Computed values

## Ca2RuPt3Si4 in P-4m2, neutral Ru-on-Pt antisite (5-fold site), 30-atom cell
DFT-r2SCAN results
density of states within about 0.4 eV of the Fermi energy: 0.397 states/eV per atom

## AgAl₇ in #225, Zn_Al (next to 2 Ag and 10 Al), 1 out of 28
DFT-r2SCAN results
density of states within about 0.4 eV of the Fermi energy: 0.343 states/eV per atom

## Sr₂MnRh₄Sb₃ in #115, Bi_Sb (4-fold site), 6.67% Bi-doped
DFT-r2SCAN results
remark: not the ground state
density of states within about 0.4 eV of the Fermi energy: 0.599 states/eV per atom
spin polarisation of the electronic states near the Fermi level: -3.20 %
net spin magnetization integrated over the cell: 22.58 Bohr magnetons
largest single-site spin moment (m_max): 4.222 Bohr magnetons

## Pd₂BiTe₃ in #164
SOGGA results
density of states within about 0.4 eV of the Fermi energy: 0.470 states/eV per atom

## Zn in #166, Cd_Zn (site 1 of 2), 16.7% Cd-doped
HISS results
density of states within about 0.4 eV of the Fermi energy: 0.203 states/eV per atom

## Y₃Ag₂Si₄ in #12, Al_Si (next to 2 Ag and 1 Si), 1 out of 12
r2SCAN+rVV10+SOC results
density of states within about 0.4 eV of the Fermi energy: 0.373 states/eV per atom

## Hf₃Zr₃NiBi₂ in #157, neutral V_Hf, 27 atoms per supercell
optB88-vdW results
density of states within about 0.4 eV of the Fermi energy: 0.846 states/eV per atom

## γ-MoC in P-6m2, In substituting for Mo, 1 in 18
r2SCAN+SOC results
density of states within about 0.4 eV of the Fermi energy: 0.275 states/eV per atom